{"formula": "Pb2Hg2SeTe3", "sg": "Cm, #8", "xc": "PBE", "length of lattice vector a [Å]": 16.09, "lattice parameter b [Å]": 4.585, "c lattice constant [Å]": 7.944, "mass density [g/cm^3]": 7.338, "mean nearest-neighbour distance [Å]": 2.847, "angle β between the conventional lattice vectors a and c [deg]": 99.34}
{"formula": "Fe2Si5", "sg": "P4/mmm", "case": "-1.5% biaxial strain in the (001) plane", "xc": "PET-OMAD-S (machine-learned potential)", "energy relative to the unstrained structure [meV per atom]": 6.537, "mean in-plane normal stress in the tension-positive convention [GPa]": -5.600}